First-principles data

LaZn (Pnma) / DFT-r2SCAN / La 5d PDOS per atom integrated over occupied states: 2.5 / La 5d-band center vs. E$_{F}$ (occupied states): -1.31 eV / La 4f PDOS per atom integrated over occupied states: 0.1 / La 4f-band center vs. E$_{F}$ (occupied states): -0.93 eV / Zn 3d PDOS per atom integrated over occupied states: 9.9 / Zn 3d-band center vs. E$_{F}$ (occupied states): -7.31 eV
tetragonal YZn$_{9}$Al$_{2}$ intermetallic (I4$_{1}$/amd) / DFT-r2SCAN / Y 4d PDOS per atom integrated over occupied states: 2.8 / Y 4d-band center vs. E$_{F}$ (occupied states): -2.59 eV / Zn 3d PDOS per atom integrated over occupied states: 10 / Zn 3d-band center vs. E$_{F}$ (occupied states): -8.20 eV / Al 3p PDOS per atom integrated over occupied states: 3.5 / Al 3p-band center vs. E$_{F}$ (occupied states): -4.29 eV
tetragonal In$_{12}$GaBi$_{3}$ intermetallic (P4/mmm) / DFT-r2SCAN / Ga 4p PDOS per atom integrated over occupied states: 1.6 / Ga 4p-band center vs. E$_{F}$ (occupied states): -3.56 eV / Bi 6s PDOS per atom integrated over occupied states: 1.8 / Bi 6s-band center vs. E$_{F}$ (occupied states): -10.63 eV / Bi 6p PDOS per atom integrated over occupied states: 3.0 / Bi 6p-band center vs. E$_{F}$ (occupied states): -2.77 eV
rhombohedral thallium bismuth telluride TlBiTe$_{2}$ (R$\bar{3}$m) / r²SCAN+rVV10 / Te 5s PDOS per atom integrated over occupied states: 1.8 / centroid of the occupied Te 5s PDOS (E$_{VBM}$ = 0): -10.85 eV / Te 5p PDOS per atom integrated over occupied states: 4.4 / centroid of the occupied Te 5p PDOS (E$_{VBM}$ = 0): -2.29 eV
monoclinic HgCuPO$_{4}$ (C2/m) / DFT-r2SCAN / O 2p PDOS per atom integrated over occupied states: 5.1 / centroid of the occupied O 2p PDOS (E$_{VBM}$ = 0): -3.44 eV
sumanene (C$_{21}$H$_{12}$) / r²SCAN+rVV10 / C 2p PDOS per atom integrated over occupied states: 3.0 / centroid of the occupied C 2p PDOS (E$_{VBM}$ = 0): -5.53 eV / H 1s PDOS per atom integrated over occupied states: 0.7 / centroid of the occupied H 1s PDOS (E$_{VBM}$ = 0): -5.81 eV
monoclinic indium gallium bromide In$_{5}$GaBr$_{6}$ (C2/m) / r²SCAN+rVV10 / Br 4p PDOS per atom integrated over occupied states: 5.3 / centroid of the occupied Br 4p PDOS (E$_{VBM}$ = 0): -3.25 eV
trigonal potassium molybdenum fluoride K$_{2}$MoF$_{6}$ (P$\bar{3}$m1) / r²SCAN+U / K 3p PDOS per atom integrated over occupied states: 6.0 / centroid of the occupied K 3p PDOS (E$_{VBM}$ = 0): -12.05 eV / Mo 4d PDOS per atom integrated over occupied states: 3.4 / centroid of the occupied Mo 4d PDOS (E$_{VBM}$ = 0): -3.97 eV / F 2p PDOS per atom integrated over occupied states: 5.6 / centroid of the occupied F 2p PDOS (E$_{VBM}$ = 0): -4.17 eV
monoclinic radium strontium telluride RaSr$_{5}$Te$_{6}$ (C2/m) / r²SCAN+rVV10 / Te 5s PDOS per atom integrated over occupied states: 1.8 / centroid of the occupied Te 5s PDOS (E$_{VBM}$ = 0): -9.57 eV / Te 5p PDOS per atom integrated over occupied states: 5.4 / centroid of the occupied Te 5p PDOS (E$_{VBM}$ = 0): -1.21 eV
Ca4Au5Si2 (P2/m) / DFT-r2SCAN / Au 5d PDOS per atom integrated over occupied states: 9.8 / Au 5d-band center vs. E$_{F}$ (occupied states): -4.79 eV / Si 3p PDOS per atom integrated over occupied states: 3.5 / Si 3p-band center vs. E$_{F}$ (occupied states): -3.03 eV
K3As (P63/mmc) / r²SCAN+rVV10 / K 3p PDOS per atom integrated over occupied states: 6.0 / centroid of the occupied K 3p PDOS (E$_{VBM}$ = 0): -14.75 eV / As 4s PDOS per atom integrated over occupied states: 1.8 / centroid of the occupied As 4s PDOS (E$_{VBM}$ = 0): -8.45 eV / As 4p PDOS per atom integrated over occupied states: 4.8 / centroid of the occupied As 4p PDOS (E$_{VBM}$ = 0): -0.34 eV
orthorhombic scandium nickel germanide Sc$_{2}$Ni$_{3}$Ge$_{5}$ (Cmc2$_{1}$) / DFT-r2SCAN / Ge 4p PDOS per atom integrated over occupied states: 2.9 / Ge 4p-band center vs. E$_{F}$ (occupied states): -4.24 eV
orthorhombic strontium cadmium cobalt fluoride SrCdCo$_{2}$F$_{8}$ (Cmmm) / r²SCAN+U / Cd 4d PDOS per atom integrated over occupied states: 10 / centroid of the occupied Cd 4d PDOS (E$_{VBM}$ = 0): -6.51 eV / Co 3d PDOS per atom integrated over occupied states: 7.1 / centroid of the occupied Co 3d PDOS (E$_{VBM}$ = 0): -2.14 eV / F 2p PDOS per atom integrated over occupied states: 5.8 / centroid of the occupied F 2p PDOS (E$_{VBM}$ = 0): -3.54 eV
C5H8N4O (P21/c) / r²SCAN+rVV10 / N 2p PDOS per atom integrated over occupied states: 3.8 / centroid of the occupied N 2p PDOS (E$_{VBM}$ = 0): -5.01 eV
hexagonal Sr$_{3}$Zn$_{2}$Ga$_{4}$ intermetallic (P$\bar{6}$m2) / DFT-r2SCAN / Zn 3d PDOS per atom integrated over occupied states: 10 / Zn 3d-band center vs. E$_{F}$ (occupied states): -7.30 eV / Ga 4s PDOS per atom integrated over occupied states: 1.3 / Ga 4s-band center vs. E$_{F}$ (occupied states): -6.27 eV / Ga 4p PDOS per atom integrated over occupied states: 2.8 / Ga 4p-band center vs. E$_{F}$ (occupied states): -1.90 eV
Ba4Ca5 (I4/mmm) / DFT-r2SCAN / Ba 5p PDOS per atom integrated over occupied states: 6.0 / Ba 5p-band center vs. E$_{F}$ (occupied states): -14.50 eV